DFT results

## Pb3O2 in R-3m
r2SCAN+rVV10 results
volume: 24 Å³ per atom

## LiPN2 in P41212
derived from r2SCAN and from AFQMC on cohesion (with the RPA's size correction) results
cohesive energy by AFQMC per volume: 0.493 eV/Å³

## AcAs in Fm-3m
HSE06 results
calculated least direct gap: 0.70 eV

## Al2Mn5Si3 in P4/mmm
r2SCAN results
remark: the magnetic order is undecided
net moment: 0.0 μB per atom

## Li4SeS4 in C2/m
HSEsol results
energy of formation: -0.9 eV per atom

## Fe6TeO12 in R-3
r2SCAN results
density: 4.90 g/cm³
cohesive energy: 4.87 eV/atom

## enargite-type Cu3PSe4, (110) slab
r2SCAN results
surface energy: 0.2 J/m²

## Pt3NiCoMo2 in Cm
r2SCAN results
energy of formation: -0.3 eV per atom

## InTiCo2 in P63/mmc
PBEsol+DMFT at 600 K with a fixed double counting results
magnetic ions' share of the states at the poorer edge of the gap by DMFT, taken as 0 if there is no gap or a wide band sets it: 0.00 %

## AlPO4 in P-43n
r2SCAN+rVV10 results
shear modulus: 18 GPa
Young's modulus: 40 GPa
measured: AlPO4 (berlinite, P3121): shear modulus 33 GPa (single crystal, 298 K, isotropic average)

## ZrSc4N2 in P63/mmc
r2SCAN results
remark: the magnetic order is undecided
net moment: 0.1 μB per atom

## NiMgGeO4 in Imma
HSE06 results
calculated least direct gap: 5.30 eV
density: 5.06 g/cm³
energy above competing phases: 60 meV/atom

## Sc2ZnGeO6 in P-1
r2SCAN+U results
energy of formation: -2.9 eV per atom

## NiSe in Cmc21
r2SCAN+rVV10 results
remark: the magnetic order is undecided
largest atomic moment: 0.36 μB
magnetisation: 0.00 T
size of the spin polarisation at Fermi level: 0.00 %
lead of parallel spins over the best other order: -1.1 meV per magnetic atom

## Zr6SnSi2 in P-62m
r2SCAN results
energy of formation: -0.7 eV per atom

## epsilon1-Cu3Ge in Pmmn, non-spin-polarized
r2SCAN+rVV10 results
energy of formation: 0.0 eV per atom

## V3Li2O5 in P-1
r2SCAN+U results
bulk modulus: 152 GPa

## IrBiYO5 in Pmm2
r2SCAN+rVV10 results
remark: the magnetic order is undecided
net moment: 0.1 μB per atom

## AlNaTe2 in I-42d
r2SCAN results
volume: 34 Å³ per atom

## Gd2CaO4 in Fd-3m
r2SCAN results
net moment: 0.0 μB per atom

## RuCo2BaO5 in R-3m
r2SCAN+U results
energy of formation: -1.7 eV per atom

## WHfNa3O5 in C2/m
r2SCAN+U results
volume: 12 Å³ per atom

## Au2Cu3Ti in Cmcm
r2SCAN results
density: 12.26 g/cm³
energy above competing phases: 25 meV/atom
cohesive energy: 4.09 eV/atom
states at Fermi level: 0.37 per eV per atom

## PtRh3Co4 in Fmm2
r2SCAN results
bulk modulus: 243 GPa